{"formula": "MoNbN2", "sg": "P3m1, No. 156", "case": "at p = 4 GPa", "xc": "DFT (PBE)", "unit-cell edge length a [Å]": 3.102, "lattice constant c [Å]": 5.979, "density ρ [g/cc]": 7.228, "average nearest-neighbor distance ⟨dNN⟩ [Å]": 1.960, "minimum distance from N to its nearest neighbors [Å]": 1.944, "longest N bond length in the first coordination shell [Å]": 2.076}